crystal; symmetry; system; method; average volume per atom [A^3/atom]
Ga5H9; I4mm, #107; under an applied pressure of 2 GPa; r2SCAN+D4; 13.5
Y2ScInN4; Cmmm; -; PBEsol; 13.2
MgCd2Hg2Te5; Imm2; -; PET-OMat-S (machine-learned potential); 36.2
Fe4As3PSe4; P1, #1; ordered P1 structure with 50% unlike-atom pairs; PBEsol; 15.0
MgLa3N; Pmmm; -1% biaxial strain in the (010) plane; r2SCAN+SOC; 27.8
Cd5S2Se2Te; P1, #1; ordered Cm structure with 58% unlike-atom pairs; r2SCAN; 23.0
Ta2Al3; I4/mmm, #139; -; OFR2; 16.3
Ru2ZnGa; I4/mmm, #139; -; PBEsol; 13.8